Computed values

Task: estimate the GGA-PBEsol result for a (11-20)-cut slab of ordered Sc0.5Al0.5N (~8 Å slab cut parallel to the {110} planes of the cubic parent structure).
Answer: electron affinity (EA) 3.08 eV

Task: estimate the BLYP result for a 2D sheet of ordered W0.5Mo0.5Te2 (space group Cm) (2 monolayers) (remark: doubtful).
Answer: electron affinity (EA) 3.46 eV